Simulation summary

formula; symmetry; system; theory; spin polarization around the Fermi energy [%]; max. atomic spin moment ms [Bohr magnetons]; magnetocrystalline anisotropy energy (positive for an easy axis) [meV per atom]; magnetocrystalline anisotropy energy per unit volume (positive values favor an easy axis) [MJ/m³]; orbital contribution to the magnetic moment of the most magnetic element [Bohr magnetons]
Au5CoNi2; I4/mmm; on the lattice of Ir5CoNi2; PBEsol; -65.35; 1.512; 0.018; 0.229; 0.080